[DFT-PBEsol] ZrNb3C3 (R3m) (remark: without LO-TO splitting): highest Γ-point phonon frequency = 666 1/cm
[DFT (r2SCAN)] RaThN2 (P63/mmc): a-axis lattice constant = 3.790 Å, lattice parameter c = 13.15 Å